| Formula | System | Functional | Remark | Thermochemical threshold Eth(0 K) [eV] |
|---|---|---|---|---|
| the gas-phase ion-pair formation e⁻ + Ti(allyl)Cl3 → Ti(allyl)Cl2⁺ + Cl⁻ + e⁻ | - | CCSD(T)//ωB97X-D3(BJ) | not checked against measurements; some of this molecule's thresholds have a large triples correction | 7.64 |
| gas-phase dissociative electron attachment e⁻ + Te(NH2)(NEt2) → Te(NEt2)⁻ + NH2 | - | CCSD(T)//ωB97X-D3(BJ) | not checked against measurements | 0.49 |
| the gas-phase dissociative ionization e⁻ + Pt(CO)3(CNMe) → Pt(CO)2(CNMe) + CO⁺ + 2 e⁻ | CNMe: methyl isocyanide | ωB97M-V//ωB97X-D3(BJ) | not checked against measurements | 14.78 |